Computed values

Compound	Space group	System	Method	Remark	Result
SiSe	Pmna	-	r²SCAN	-	ρ 3.19 g/cm3; energy relative to competing phases 62 meV/atom; cohesive energy 3.93 eV/atom
Sr2Al6O11	Pnnm	-	PBE0, of the electrons alone, at long wavelengths	-	birefringence magnitude 0.007; refractive index 1.679
Ba2FeO3Br	P4/nmm	(001) surface	r²SCAN+U+rVV10	-	surface energy 0.18 J/m2
ThCr2Si2-type ScCo2Si2	-	-	linear response in r²SCAN	-	electron-phonon mass enhancement parameter λ 0.20
Y3AlS6	Cmc2_1	-	r²SCAN+rVV10	-	ΔH_f -2.15 eV/atom
hexagonal perovskite Ba5Nb4O15	-	-	HSEsol	without LO-TO splitting	maximum zone-center phonon frequency (no LO-TO splitting) 884 1/cm
chalcopyrite-type CuPN2	-	-	strained cells' stresses (r²SCAN)	-	longitudinal elastic constant c_l (input to AMSET) 365 GPa
WZ InP	-	-	strained cells' levels (r²SCAN, without spin-orbit coupling)	-	hole deformation potential Ξ_h 2.3 eV
wolframite-type MnMoO4	-	-	Boltzmann equation in r²SCAN+U	-	wave-like tunneling fraction of the lattice thermal conductivity at room temperature from the Boltzmann transport equation with r2SCAN+U 8.00 %; r2SCAN+U BTE mode-averaged phonon linewidth normalized by frequency at room temperature 2.40 %
InGeO3	P-31m	-	HSEsol	-	net spin moment 0.00 μ_B/atom
Ni2Zn2Ge	P-3m1	-	GGA-PBEsol	-	ΔH_f -0.26 eV/atom
Sr(OH)Cl	P6_3mc	-	HSE06+D3	-	ω_max(Γ) in HSE06 without LO-TO splitting 3830 1/cm; HSE06 intensity of the strongest IR band as a share of the total IR intensity 38 %; IR intensity of the strongest mode (HSE06) 430 km/mol per formula unit; summed intensity of all IR-active modes per unit volume with the HSE06 hybrid functional 15.76 km/mol per Å³; ν (strongest IR line, HSE06) 619 1/cm
In3Te4	R-3m	-	optB86b-vdW	-	mean atomic volume 30.9 A^3/atom
TaTc	Pm-3m	(211) surface	r²SCAN	-	workfunction 3.90 eV
Li7NbO6	R3	-	r²SCANh	-	ΔH_f -2.33 eV/atom
CrGa2	C2/c	-	r²SCAN	-	ρ 6.99 g/cm3; energy relative to competing phases 86 meV/atom; cohesive energy 3.08 eV/atom; electronic density of states at the Fermi level N(E_F) 0.31 per eV per atom
Zn2Mo3O8	P6_3mc	-	r²SCAN+U	-	lattice thermal conductivity along the a axis at room temperature from the Boltzmann transport equation with r2SCAN+U 11.36 W/m-K; r2SCAN+U phonon thermal conductivity in the b direction at room temperature from the Boltzmann transport equation 11.36 W/m-K; κ_L along c at room temperature (r2SCAN+U, phonon BTE) 7.12 W/m-K; r2SCAN+U Boltzmann-transport lattice thermal conductivity κ_l along the highest-κ direction at room temperature 11.36 W/m-K; thermal-conductivity-weighted median phonon mean free path Λ_50 at room temperature (Boltzmann transport, r2SCAN with Hubbard U) 72.6 nm; r2SCAN+U BTE mean phonon thermal conductivity at room temperature neglecting phonon-isotope scattering 10.17 W/m-K
YBiSe3	R3m	-	strained cells' stresses (r²SCAN+rVV10)	-	longitudinal elastic constant c_l (input to AMSET) 62 GPa
Si2TeSe2	Cc	-	r²SCAN+rVV10	-	shear modulus of elasticity 6 GPa; elastic modulus (E) 16 GPa
CdGa4As4Se	R3m	-	r²SCAN	-	shear modulus of elasticity 38 GPa; elastic modulus (E) 96 GPa
SrZnOS	P63mc	-	Boltzmann equation in r²SCAN	-	Wigner coherence term as a fraction of the total lattice thermal conductivity at room temperature (r2SCAN, Boltzmann transport) 1.34 %; max-to-min anisotropy ratio of the phonon thermal conductivity at room temperature from r²SCAN BTE calculations 1.19; lowest directional κ_L at room temperature (r2SCAN, phonon BTE) 5.15 W/m-K; mean ratio of phonon line width to phonon frequency at room temperature (DFT-BTE, r2SCAN) 1.90 %; isotropic average of the lattice thermal conductivity at room temperature at the r2SCAN level 5.82 W/m-K
AlSiS	R-3m	-	HSE	-	ΔH_f -0.67 eV/atom
Zr3SiC	Cmcm	-	r²SCAN	-	imaginary part of the interband dielectric function averaged over 800–2500 nm 20.5; ⟨σ_abs⟩/V over the 700–1350 nm band for a small sphere in H₂O 6.98 μm² per μm³; ⟨σ_abs⟩/V over the 400–700 nm band for a small sphere in H₂O 14.4 μm² per μm³
Sb3Te2	R-3m	(01-15) surface	r²SCAN	-	workfunction 4.65 eV
pyrochlore Y2Ge2O7	Fd-3m	-	r²SCAN	-	shear modulus of elasticity 124 GPa; elastic modulus (E) 312.4 GPa
Nb4NiSi	P4/mcc	(112) surface, no spin	r²SCAN	-	surface energy 2.53 J/m2
LiNb2O5	Cmcm	(001) surface	r²SCAN	-	surface energy 0.83 J/m2
rhombohedral LaAlO3	-	-	r²SCAN	-	calculated Kane parameter E_p for the transition across the lowest direct bandgap 0.02 eV
Nb5Se8	C2/m	-	r²SCAN+rVV10	-	mean atomic volume 20.8 A^3/atom
Pr4Re6O19	I23	-	r²SCAN	-	ΔH_f -2.42 eV/atom
Ca6Fe7V3O24	I-43d	-	r²SCAN+U	-	shear modulus of elasticity 60 GPa; elastic modulus (E) 155 GPa
Co2Ga2Ge	P-3m1	-	r²SCAN+rVV10	-	ρ 8.33 g/cm3; energy relative to competing phases 12 meV/atom; cohesive energy 4.19 eV/atom; electronic density of states at the Fermi level N(E_F) 0.60 per eV per atom